Calculated properties

crystal & space group & theory & interband ε$_2$ averaged over 800–2500 nm \\
\hline
hafnium gold antimonide (Hf$_5$AuSb$_3$) & P6$_3$/mcm & r²SCAN & 41 \\
intermetallic HfPd$_6$Pt$_5$ & Immm & r²SCAN & 66 \\